DFT results

Within r²SCAN, W$_{16}$Ge$_4$GaSi$_{27}$ in I4mm is found to have a mean density of states in a window of roughly ±0.4 eV centred on E$_F$ of 0.159 states/eV per atom.

Neutral interstitial B ($\mathrm{B_{i}}$) in Hf$_5$TiN$_6$ in R32 (48-atom supercell, referenced to the pure elements) was studied in r²SCAN+SOC (remark: doubtful: it includes the strain energy of another functional's geometry), where its formation energy E$_f$ equals 4.44 eV.

A Bi-on-Ag substitution ($\mathrm{Bi_{Ag}}$) in chalcopyrite AgAlS$_2$ (1 out of 8) was studied in BEEF-vdW, where its energy of substitution equals 2.07 eV.

Within PBEsol, Al$_2$NP in Pmc2$_1$ is found to have a volume of 14.7 Å³ per atom.

Within PBEsol, Cr$_2$Co$_5$Ir in I4/mmm (remark: doubtful) is found to have a volume of 10.9 Å³ per atom.

a V$_2$MoO$_6$(100) slab in P4$_2$/mnm (slab thickness = 9.3 Å) was studied in r²SCAN (remark: doubtful), where its work function equals 5.79 eV.

A F-on-N substitution ($\mathrm{F_{N}}$) (next to 2 Hf and 4 Sc) in Sc$_5$Hf$_3$N$_8$ in R-3m (1 out of 16) was studied in PBEsol, where its mean density of states in a window of roughly ±0.4 eV centred on E$_F$ equals 0.239 states/eV per atom.

Sc3BC3 in P4/mmm was studied in vdW-DF2, where its mean density of states in a window of roughly ±0.2 eV centred on E$_F$ equals 0.294 states/eV per atom.

A C-on-P substitution ($\mathrm{C_{P}}$) (next to 2 Al and 2 In) in In$_5$Al$_3$P$_2$As$_6$ in Cm (1 out of 4) was studied in r²SCAN, where its calculated largest energy gap near the Fermi level equals 0.796 eV and its calculated energy separation between the highest filled and lowest empty states equals 0.000 eV.

Within PBEsol, a Fe-on-Nb substitution ($\mathrm{Fe_{Nb}}$) in Nb$_3$S$_4$ in P6$_3$/m (1 out of 12) is found to have an energy of substitution of 2.02 eV.

Within r²SCAN, a (0001)-oriented film of VCo$_3$ (~14 Å thick, outermost Co replaced by Ni) is found to have a mean density of states in a window of roughly ±0.2 eV centred on E$_F$ of 0.856 states/eV per atom.

Within r²SCAN, a Mg$_3$Pt$_2$PdGa$_3$(10-10) slab in P-62m (slab thickness = 6.0 Å) is found to have a ⟨d$_{NN}$⟩ of 2.565 angstrom, a film thickness measured between the outermost atomic centers of 4.528 angstrom and a minimum atomic pair distance r$_{min}$ of 2.492 angstrom.

Within r²SCAN, a Zn-on-In substitution ($\mathrm{Zn_{In}}$) in Pd$_7$In in Fm-3m (1 out of 4) is found to have a mean density of states in a window of roughly ±0.4 eV centred on E$_F$ of 1.150 states/eV per atom.

Within MS-PBEl, Au substituting for Ni (next to 3 Fe and 9 Ni) in FeCo3Ni8 in P-31m (1 in 24) (remark: doubtful: it includes the strain energy of another functional's geometry) is found to have an energy of substitution of 0.62 eV.

Within WC, Mg$_4$Rh$_2$AuCu in R-3m is found to have a mean density of states in a window of roughly ±0.4 eV centred on E$_F$ of 0.377 states/eV per atom.

Within PBEsol, the (001) surface of Cr4Ni in Fmmm (9.9 Å film) is found to have a mean density of states in a window of roughly ±0.2 eV centred on E$_F$ of 1.168 states/eV per atom.

Within HSE06, an YScInAl(110) slab in F-43m (slab thickness = 5.0 Å) is found to have a calculated bandgap energy of 0.00 eV.

Within optB88-vdW, a neutral missing Sc atom ($\mathrm{v_{Sc}}$) in SrScPt$_2$In in I-4m2 (supercell size: 25 atoms) is found to have a mean density of states in a window of roughly ±0.4 eV centred on E$_F$ of 0.614 states/eV per atom.

The (001) surface of SrGeN2 in P21/c (13.1 Å film) was studied in PBEsol, where its calculated bandgap energy equals 1.54 eV.

Within PBEsol, a Ti$_4$NbGa$_3$(101) slab in I4/mcm (slab thickness = 6.7 Å) is found to have a net magnetic moment μ of 0.19 μB/atom.

Within PBEsol, Ga substituting for Pt in Pt2NiAl3 in P-4m2 (1 in 8) is found to have a mean density of states in a window of roughly ±0.4 eV centred on E$_F$ of 0.535 states/eV per atom.

an ordered Ga$_{0.2}$Al$_{0.8}$Sb(100) slab in I-4m2 (slab thickness = 8.7 Å) was studied in HSE06, where its ⟨d$_{NN}$⟩ equals 2.654 angstrom, its film thickness measured between the outermost atomic centers equals 7.131 angstrom and its minimum atomic pair distance r$_{min}$ equals 2.634 angstrom.

Within SCAN+rVV10, a Zn-on-Cu substitution ($\mathrm{Zn_{Cu}}$) in TaCuAl$_6$ in P4/mmm (1 out of 4) is found to have a mean density of states in a window of roughly ±0.4 eV centred on E$_F$ of 0.494 states/eV per atom.

A B-on-Ge substitution ($\mathrm{B_{Ge}}$) in ZnGePAs in I2$_1$2$_1$2$_1$ (1 out of 8) was studied in r²SCAN, where its energy of substitution equals 1.02 eV.